Simulation summary

Formula; Symmetry; Case; Functional; Remark; Result
clean Si0.5Ge0.5(100) with the p(2×2) buckled-dimer reconstruction; -; recoil ejection of Si from the surface, kick along the outward normal to the Si atom, which has 2 Si-Ge and 1 Si-Si bonds to the surface and lies 0.90 Å below the highest atom, 1.22 nm² cell at 0 K; PBEsol on r2SCAN geometries; not checked against measurements; ΔE for removal of neutral Si to infinity (all atoms frozen) 6.35 eV
pair of neutral As and Au atoms in vacuum; -; head-on impact, CM-frame energies, lowest electronic state obtained; scalar-relativistic PBE0; not checked against measurements; "minimum interatomic separation R_min in a collision at 1 eV 1.846 Å; minimum interatomic separation R_min in a collision at 3 eV 1.765 Å; minimum interatomic separation R_min in a collision at 10 eV 1.607 Å; minimum interatomic separation R_min in a collision at 30 eV 1.407 Å; minimum interatomic separation R_min in a collision at 100 eV 1.158 Å; minimum interatomic separation R_min in a collision at 300 eV 0.927 Å"
4H-SiC; P6_3mc; interstitial C adjacent to an As-on-Si substitution, 4H polytype, charge 0, spin 1/2, on the hexagonal site of Si, about Cs symmetry, nucleus: C with 1 C at 1.40 Å, 1 As at 1.77 Å and 3 Si at 1.98 to 2.22 Å, part of the defect and with the most spin; r2SCAN on HSE06 geometries; in a test radical the isotropic part was over 25% off the all-electron value; "carbon-13 contact hyperfine coupling 80.6 MHz; b(¹³C) (where A∥ = a + 2b) 47.9 MHz"
tetragonal GeO2; -; N-on-O substitution, -1 charge state, 1 × 10²⁰ defects per cm³, excluding scattering by free carriers, isotropic average; r2SCAN + T-matrix and Boltzmann transport; this method missed its lab check on dopants that give free carriers; LTC at 300 K with the defect modelled solely by its mass difference ΔM 53.5 W m-1 K-1
low-density amorphous InGaZnO4 (4.75 g/cm³); -; O atom (bonded to 1 In, 1 Ga and 1 Zn at 1.84 to 2.09 Å) (the higher in coupling of 2 such), defect-free, melt-quenched sample 2; DFT-r2SCAN; "such values missed their lab check; a learned potential made the glass"; "nuclear quadrupole coupling constant C_Q of ¹⁷O 4.38 MHz; asymmetry parameter of the nuclear quadrupole interaction 0.46"
nitrogen substituting for oxygen in amorphous indium gallium zinc oxide (In:Ga:Zn = 2:3:1); -; at an O site originally bonded to Ga at 1.86 Å, In at 2.05 Å, Ga at 2.23 Å, Fermi level at the conduction band minimum, against ½N2 and ½O2; HISS; "a learned potential made the glass; not checked against measurements, and a related check on crystals missed; a single hole may be bound too weakly; one site in one model; may include the glass's own relaxation"; defect formation energy, q = 0 4.61 eV
alpha-Al2O3; R-3c; O vacancy adjacent to a F-on-O substitution, most stable configuration on the diffusion path; DFT-PBEsol; "the pair may not be bound; a rival form or path lies close; not checked against measurements"; "lowest principal value of the elastic dipole tensor for q = +3, EF = E_VBM (positive = expansive) 0.2 eV; median eigenvalue of Pij for q = +3 and EF = Ev (positive = lattice expansion) 4.3 eV; largest principal value of the elastic dipole tensor in charge state +3 with the Fermi level at the VBM (positive for lattice expansion) 23.6 eV"
amorphous Ta2O5 with 4.7 OH per nm²; -; "reaction AcOH* → AcOH at a full inhibitor layer of acetic acid (bound by AcOH + OH* → C2H3O2* + H2O; 3.9 per nm²), 1.27 nm² cell"; transition-state theory on ωB97M-V//r2SCAN+rVV10; "r2SCAN+rVV10 missed its lab check on layers' densities and losses; one patch of a glass that a learned potential made; the slab has a lower form; with estimated vibrations"; "Arrhenius activation energy for product desorption into the gas phase at 250 °C 0.47 eV; log10 of the rate coefficient for desorption of the gaseous product in s⁻¹ at 250 °C 11.7"
SiO2(101) (α-cristobalite, single SiOH: 4.9 nm⁻²); -; "N atom (in C4H12NO3Si; bonded to 2 C and Si; accepting an H bond from O) of the adsorbed product of the step O-SiMe2(NMe2)* + O3 → O-SiMe2(NMeCH2-OOOH)* (earlier: SiMe2(NMe2)2 binds at O-H and loses NMe2 as HNMe2), coverage = 0.61/nm2"; r2SCAN+rVV10; the product may have lower forms; "smallest bond length d(N–C) 1.46 Å; distance from N to its farthest bonded C neighbor 1.48 Å; N–Si bond length 1.78 Å; H···acceptor distance of the hydrogen bond accepted from O 1.62 Å; height along the surface normal, measured from the adsorbate-free slab's topmost heavy atom 1.8 Å"
CF2/InP(110) adsorption system with a bare substrate; -; molecular adsorption, coverage 0.68 nm⁻²; rev-vdW-DF2//r2SCAN+rVV10; "the same calculation in r2SCAN+rVV10 missed its lab check; a bond of the surface opens"; adsorbate binding energy Eb (more negative = stronger binding) -1.21 eV
gas-phase reaction GeBr → Ge + Br; -; -; ωB97M(2)//PBE0-D3(BJ); -; bond dissociation enthalpy, ΔH_298 332.1 kJ/mol
reaction H2* + Br* → HBr* + H* on Si-terminated hexagonal MoSi2(10-11); -; -; RPBE//rev-vdW-DF2; "the surface itself rearranges; DFT didn't follow the whole path"; barrier height from the separately adsorbed reactants 1.32 eV
1T-HfS2; P-3m1; interstitial Na; DFT-HSE06; "a lower state may be missing; this method missed its lab check"; "upper limit of the stable charge-state range 1 e; q_min (lowest stable charge state) 0.00 e"
the reaction Ru(CH2CHCH2)2* → Ru(CH2CHCH2)* + CH2CHCH2* on Ru(0001); -; -; RPBE//rev-vdW-DF2; the barrier may be far too high, as the path may not begin at the reactant's lowest pose; reaction barrier measured from the adsorbed reactant 0.33 eV
4H-SiC (P63mc) with B on 1.56% of the Si sites (7.6×10²⁰ cm⁻³); -; periodic array of neutral dopants, site beside 4 C (hexagonal), at the undoped r2SCAN lattice, site symmetry 3m, no spin-orbit coupling; DFT-r2SCAN; "the same calculation in HSE06 missed its lab check; another form is close in energy, and other methods may prefer it"; "rigid-band c-axis hole optical mass of the dopant-free host at the same carrier concentration 1.07 m_e; optical mass m*_opt normal to c (undoped host, rigid bands, same hole concentration) 1.12 m_e"
Mo(110), with half a layer of O in threefold hollows (2×1); -; "surface Mo atom (bonded to O and 10 Mo, and to O of the adsorbate; 1.1 Å below the adsorbate-free surface's top heavy atom; one of 3 alike) beside reacted RuO4 (split into O3Ru (on Mo) and O (on Mo)), coverage 0.89 per nm²"; r2SCAN on r2SCAN+rVV10 geometries; other products may be lower; "ground-state QTAIM charge of Mo 0.71 e; Bader atomic charge q(Mo) in the core-hole final state, hole charge counted 0.25 e; spread of the Mo 3d5/2 initial-state shifts across like atoms (highest minus lowest) 0.14 eV"
*CH2NH decomposition to *CH2 + *NH over the Ni/Si-terminated (010) facet of NiSi (lattice constants b < a < c); -; -; r2SCAN+rVV10//rev-vdW-DF2; not checked against measurements; ΔrE for separately adsorbed species -0.61 eV
amorphous In-Ga-Zn oxide (In:Ga:Zn = 2:1:3); -; In atom (bonded to 5 O at 2.07 to 2.20 Å) (the higher in coupling of 2 such), defect-free, quenched sample 2; LAK on r2SCAN geometries; "such values missed their lab check, which had only other elements; a learned potential made the glass"; C_Q (e²qQ/h) of ¹¹⁵In 176 MHz
the gas-phase ion-pair formation e⁻ + BMeBr → BBr⁻ + CH3⁺ + e⁻; -; -; B2GP-PLYP-D3(BJ)//ωB97X-D3(BJ); not checked against measurements; 0 K thermochemical threshold energy 12.48 eV
the reaction Rh(CH2CHCH2)(CO)* → Rh(CH2CHCH2)* + CO* on Rh(111); -; -; harmonic transition-state theory on optB88-vdW//rev-vdW-DF2; "the same calculation in rev-vdW-DF2 missed its lab check on barriers; an earlier saddle may be higher"; "decadic logarithm of the forward rate coefficient in s⁻¹ at 200 °C 10.5; decadic logarithm of the forward rate coefficient in s⁻¹ at 300 °C 10.9; decadic logarithm of the forward rate coefficient in s⁻¹ at 400 °C 11.1; log10 kb (s⁻¹ per site, unit coverages) at 300 °C 11.7"
gas-phase reaction Si(CH3)4 + HCl → SiCl(CH3)3 + CH4; -; -; transition-state theory with Eckart tunneling on ωB97M-V//ωB97X-D3(BJ); this method missed its lab check on rates; "log10 of the fraction of collisions leading to reaction at 100 °C (high-pressure limit) -24.5; log10 of the fraction of collisions leading to reaction at 200 °C (high-pressure limit) -20.1; log10 of the fraction of collisions leading to reaction at 300 °C (high-pressure limit) -17.2; log10 of the fraction of collisions leading to reaction at 400 °C (high-pressure limit) -15.1"
fluorite-type CoSi2; -; -; r2SCAN + spin-orbit coupling; not checked against measurements; "ballistic conductance per unit area across the (001) plane 0.788 ×10¹⁵ S/m²; ballistic conductance per unit area across the (110) plane 0.797 ×10¹⁵ S/m²; ballistic conductance per unit area across the (111) plane 0.824 ×10¹⁵ S/m²; mean ballistic G/A, averaged over all planes 0.802 ×10¹⁵ S/m²"
Si(100)-(2×1) with the dangling bond of every dimer atom saturated by one H; -; "surface Si atom (bonded to H and Si, and to 2 O of the adsorbate; 1.2 Å above the adsorbate-free surface's top heavy atom) beside reacted RuO4 (split into O2Ru (on Si) and 2 × O (on Si)), coverage = 0.85/nm2"; HSE06 ΔSCF on r2SCAN+rVV10 geometries; "its lab check passed, but had no case like this; other products may be lower"; "binding energy Eb of the silicon 2p3/2 level with respect to the vacuum level of the surface without adsorbates (calibrated to one measured line) 105.63 eV; binding energy offset of the silicon 2p3/2 photoemission peak from the substrate's own peak 1.71 eV"
gas-phase oxygen transfer MoCp2 + N2O → MoOCp2 + N2; -; -; ωB97X-D3(BJ); -; "Mo-O bond length in the first product (bond formed by the reaction) 1.69 Å; Mayer bond index for the Mo-O bond formed in the first product 2.00; Hirshfeld stockholder charge on the first product's molybdenum atom 0.53 e"